Eu2O3 (europia) (C2/m) was studied in r²SCAN, where its rms displacement at 298 K (Eu, a) equals 0.084 Å, its rms displacement at 298 K (Eu, b) equals 0.069 Å, its rms displacement at 298 K (Eu, c) equals 0.080 Å, its rms displacement at 298 K (O, a) equals 0.113 Å, its rms displacement at 298 K (O, b) equals 0.089 Å and its rms displacement at 298 K (O, c) equals 0.101 Å.
Within r2SCAN+rVV10, Ba2CaAl2As4 (C2/m) (temp. 300 K) is found to have a lattice thermal conductivity of 2.8 W/(m K), an isotopically pure lattice thermal conductivity of 2.9 W/(m K), a lattice thermal conductivity in 100 nm grains of 2.0 W/(m K), a lattice thermal diffusivity of 2.0 mm²/s, an isochoric heat capacity of 1.46 MJ/(m³ K) and a heat capacity weighted anharmonic linewidth percent of frequency of 1.4.
Within r²SCAN, AuAsO4 (I-4) is found to have an elastic constant (C16) of -7.3 GPa.
Within r²SCAN, La3Ir3O11 (Pn-3) is found to have a mean on site force constant (La) of 170 N/m, a mean on site force constant (Ir) of 583 N/m and a mean on site force constant (O) of 193 N/m.
Within r2SCAN + spin-orbit coupling, hole-type charge carriers in Mg3CdO4 (Pmn2_1) is found to have a highest power factor over relaxation time (300 K) of 23 ×10¹⁰ W/(m K² s), a highest power factor over relaxation time (600 K) of 31 ×10¹⁰ W/(m K² s) and a highest power factor over relaxation time (900 K) of 31 ×10¹⁰ W/(m K² s).
Electrons in Li4WO5 (P-1) was studied in HSE06 + spin-orbit coupling, where its Seebeck coefficient at 300 K (doping 1e+18 per cm³) equals -742 μV/K, its Seebeck coefficient at 300 K (doping 1e+19 per cm³) equals -544 μV/K, its Seebeck coefficient at 300 K (doping 1e+20 per cm³) equals -345 μV/K and its Seebeck coefficient at 300 K (doping 1e+21 per cm³) equals -149 μV/K.
Within r²SCAN, NaSr3NbO6 (R-3c) (at 600 K) is found to have a lattice thermal conductivity within one 100 nm grain (a) of 1.8 W/(m K), a lattice thermal conductivity within one 100 nm grain (b) of 1.8 W/(m K) and a lattice thermal conductivity within one 100 nm grain (c) of 1.9 W/(m K).
Within HSE06 + spin-orbit coupling, Ba3In2O5Te (P4/mmm) is found to have a undoped Seebeck coefficient with scattering by density of states (300 K) of -694 μV/K, a undoped Seebeck coefficient with scattering by density of states (600 K) of -375 μV/K and a undoped Seebeck coefficient with scattering by density of states (900 K) of -270 μV/K.
Sr2FeOsO6 (Fm-3m) was studied in HSE06, where its electronic permittivity equals 5.88, its refractive index equals 2.43, its birefringence equals 0.000, its reflectance below the gap equals 0.173 and its electronic polarisability equals 18.1 Å³ per formula unit.
Within r²SCAN, Ag2BeSiS4 (I-4) (temp. 300 K) is found to have a lattice thermal conductivity (a) of 1.5 W/(m K), a lattice thermal conductivity (b) of 1.5 W/(m K) and a lattice thermal conductivity (c) of 1.2 W/(m K).
Na3B20 (Cmmm) was studied in r²SCAN, where its mean on site force constant (Na) equals 38 N/m and its mean on site force constant (B) equals 342 N/m.
Within HSE06 + spin-orbit coupling, negative charge carriers (e⁻) in PdSb2 (palladium diantimonide) (Pa-3) is found to have a Seebeck coefficient at 900 K (doping 1e+18 per cm³) of 30 μV/K, a Seebeck coefficient at 900 K (doping 1e+19 per cm³) of 30 μV/K, a Seebeck coefficient at 900 K (doping 1e+20 per cm³) of 28 μV/K and a Seebeck coefficient at 900 K (doping 1e+21 per cm³) of 6 μV/K.
Bi3(Se2O5)(SeO3)3F (P2_1) was studied in r²SCAN, where its largest longitudinal e equals 0.13 C/m², its largest longitudinal d equals 3.5 pC/N, its largest shear d equals 11.3 pC/N, its size of hydrostatic d equals 0.0 pC/N, its largest longitudinal g equals 26.6 mV m/N and its largest thickness coupling k2 equals 0.2 %.
YRhB4 (Pbam) was studied in PBEsol, where its plasma energy (a) equals 3.2 eV, its plasma energy (b) equals 3.4 eV and its plasma energy (c) equals 2.5 eV.
Sb2Se3 (C2/m) was studied in HSE06 + spin-orbit coupling, where its undoped Seebeck coefficient (600 K) equals -299 μV/K and its undoped Seebeck coefficient (900 K) equals -244 μV/K.
In4AsP3 (P-43m) was studied in r2SCAN+rVV10, where its mean phonon frequency (In) equals 122 cm-1, its mean phonon frequency (As) equals 180 cm-1 and its mean phonon frequency (P) equals 289 cm-1.
rhombohedral silver bismuth selenide was studied in r2SCAN + spin-orbit coupling (remark: The undoped crystal's own electrons and holes change the coefficient by 10 μV/K or more up to 10¹⁸ per cm³ at 300 K, up to 10¹⁹ at 600 K and up to 10²⁰ at 900 K, and the second set's often at heavier doping and lower temperature too. Those values hang on the gap, and on giving electrons and holes the same relaxation time. r2SCAN usually makes a gap too narrow. HSE06 gives these bands a gap of 0.38 eV), where its undoped Seebeck coefficient (300 K) equals 111 μV/K, its undoped Seebeck coefficient (600 K) equals 117 μV/K and its undoped Seebeck coefficient (900 K) equals 119 μV/K.
Within HSE06, Cs2RbYF6 (Fm-3m) is found to have an electronic permittivity of 2.06, a refractive index of 1.44, a birefringence of 0.000, a reflectance below the gap of 0.032 and an electronic polarisability of 14.1 Å³ per formula unit.
Within r2SCAN+rVV10 and r2SCAN, AgBi2SbS6 (R3) (remark: signs depend on the cell's orientation) is found to have a piezoelectric stress coefficient (e11) of -0.62 C/m², a piezoelectric stress coefficient (e14) of -0.34 C/m², a piezoelectric stress coefficient (e15) of 0.58 C/m², a piezoelectric stress coefficient (e22) of 0.46 C/m², a piezoelectric stress coefficient (e31) of 1.04 C/m² and a piezoelectric stress coefficient (e33) of 0.72 C/m².
Within r2SCAN+U, delafossite AgFeO2 (R-3m) (at 300 K) is found to have a frequency below which heat is carried in 100 nm grains (50%) of 120 cm-1 and a frequency below which heat is carried in 100 nm grains (90%) of 270 cm-1.
Ag2MnF6 (P4_2/mnm) was studied in r2SCAN+U and HSE06 (remark: has imaginary modes), where its electronic permittivity equals 3.21, its ionic permittivity equals 2.81, its refractive index equals 1.79, its birefringence equals 0.059, its reflectance below the gap equals 0.080 and its electronic polarisability equals 13.3 Å³ per formula unit.
LuVO3 perovskite was studied in r2SCAN+U, where its thermal pressure at 300 K (a) equals 4.0 MPa/K, its thermal pressure at 300 K (b) equals 4.2 MPa/K and its thermal pressure at 300 K (c) equals 4.8 MPa/K.
Within r²SCAN, Zn2InPN4 (Pmn2_1) (temp. 600 K) is found to have a lattice thermal conductivity of 12 W/(m K), an isotopically pure lattice thermal conductivity of 13 W/(m K), a lattice thermal conductivity in 100 nm grains of 5.5 W/(m K), a lattice thermal diffusivity of 3.9 mm²/s, an isochoric heat capacity of 3.21 MJ/(m³ K) and a heat capacity weighted anharmonic linewidth percent of frequency of 2.1.
Within r2SCAN+rVV10, rhombohedral Sb2Te3 (R-3m) (at 300 K) is found to have a frequency below which heat is carried (50%) of 32 cm-1 and a frequency below which heat is carried (90%) of 106 cm-1.